Computed values

1. Fe1 O6 Os2 in No. 14: PBE+U largest local spin magnetic moment μ_spin 4.250 μB
2. Fe2 Lu1 O4 in No. 12, biaxially strained by +2% in the (001) plane: PBE largest local spin magnetic moment μ_spin 3.600 μB, mean in-plane normal stress in the tension-positive convention 3.880 GPa
3. Eu1 Mg1 Tl1 in No. 62: PBE+U largest local spin magnetic moment μ_spin 6.770 μB
4. ScNi2Al10 in Cmcm: PBE largest local spin magnetic moment μ_spin 0.000 μB
5. Ti2Cl3Br3, sheet, +0.5% biaxial strain in its plane: PBE+rVV10L largest local spin magnetic moment μ_spin 0.829 μB
6. Co16 La2 V1 in No. 160: PBE largest local spin magnetic moment μ_spin 1.500 μB
7. K3 Ni1 O7 Si2 in No. 194: r²SCAN largest local spin magnetic moment μ_spin 1.900 μB
8. Cr1 Nb1 O4 in No. 119: r²SCAN+rVV10 largest local spin magnetic moment μ_spin 2.850 μB